Relaxed structures from a DFT study of these cases:
- the reaction Ba* + CO(g) → Ba(CO)* at a top Ba atom (originally bonded to 7 F) on BaF2(111)
- the reaction Ba(CO)* + 2 F* → Ba vacancy + BaF2(CO)(g) at a top Ba atom (originally bonded to 7 F) on BaF2(111)
- the reaction Ba* + 2 F* → Ba vacancy + BaF2(g) at a top Ba atom (originally bonded to 7 F) on BaF2(111)
- the reaction Ba* + 2 F* + CO(g) → Ba vacancy + BaF2(CO)(g) at a top Ba atom (originally bonded to 7 F) on BaF2(111)
- the etch reaction BaF2(s) + CO(g) → BaF2(CO)(g) of bulk BaF2 (Fm-3m)
- a top Ba atom (originally bonded to 7 F) carrying 1 CO on BaF2(111)

They can include metastable forms and reference structures, such as a clean host or a free molecule. Learned potentials proposed many of the starting structures, and made any amorphous part.

A slab (27 Ba, 1 C, 54 F and 1 O atoms), relaxed in r2SCAN+rVV10 with the first 18 atoms held:
83
Lattice="13.0726 0 0 6.5363 11.3212 0 0 0 27.5" pbc="T T F"
F 0 -0.001 6
F 4.357 -0.001 6
F 8.715 -0.001 6
F 2.179 3.773 6
F 6.536 3.773 6.001
F 10.894 3.773 6.001
F 4.357 7.547 6.001
F 8.715 7.547 6.001
F 13.072 7.547 6
Ba 4.357 2.515 6.801
Ba 8.715 2.515 6.802
Ba 13.072 2.515 6.801
Ba 6.536 6.289 6.801
Ba 10.893 6.289 6.801
Ba 15.251 6.289 6.801
Ba 8.715 10.063 6.801
Ba 13.072 10.063 6.801
Ba 17.43 10.063 6.801
F 2.178 1.257 7.707
F 6.536 1.257 7.706
F 10.894 1.258 7.707
F 4.357 5.031 7.707
F 8.715 5.031 7.706
F 13.072 5.031 7.706
F 6.535 8.805 7.708
F 10.893 8.805 7.707
F 15.251 8.805 7.708
F 4.357 2.515 9.436
F 8.715 2.515 9.437
F 13.072 2.515 9.437
F 6.537 6.289 9.436
F 10.894 6.29 9.437
F 15.25 6.288 9.437
F 8.714 10.062 9.437
F 13.072 10.063 9.437
F 17.43 10.064 9.437
Ba 2.179 1.257 10.347
Ba 6.535 1.257 10.347
Ba 10.893 1.258 10.347
Ba 4.357 5.032 10.348
Ba 8.715 5.032 10.348
Ba 13.072 5.031 10.348
Ba 10.894 8.805 10.348
Ba 6.534 8.804 10.35
Ba 15.253 8.804 10.351
F 0 0.001 11.259
F 4.357 0 11.26
F 8.714 0 11.26
F 2.178 3.773 11.259
F 6.536 3.773 11.259
F 10.894 3.773 11.259
F 4.357 7.545 11.253
F 8.713 7.548 11.26
F 13.074 7.548 11.261
F 2.179 1.256 12.989
F 6.535 1.256 12.989
F 10.893 1.256 12.99
F 4.357 5.027 12.99
F 8.717 5.032 12.988
F 13.07 5.03 12.988
F 6.531 8.81 12.995
F 10.893 8.807 12.99
F 15.256 8.809 12.996
Ba 0.003 0.005 13.891
Ba 4.358 -0.001 13.896
Ba 8.711 0.004 13.892
Ba 2.178 3.773 13.894
Ba 6.536 3.773 13.893
Ba 10.894 3.775 13.894
Ba 4.357 7.535 13.906
Ba 8.714 7.548 13.894
Ba 13.073 7.548 13.895
F 4.357 2.514 14.696
F 8.714 2.518 14.691
F 13.072 2.516 14.694
F 6.546 6.283 14.691
F 10.894 6.291 14.697
F 15.241 6.283 14.689
F 8.713 10.064 14.7
F 13.074 10.064 14.7
F 17.43 10.083 14.731
C 17.469 8.533 17.013
O 17.5 9.28 17.855

A molecule (1 Ba, 1 C, 2 F and 1 O atoms), relaxed in r2SCAN+rVV10:
5
pbc="F F F"
Ba -0.025 -0.572 -1.519
F -2.131 -0.203 -2.076
F 0.342 -1.455 0.511
C 0.805 1.069 0.991
O 1.01 1.162 2.093
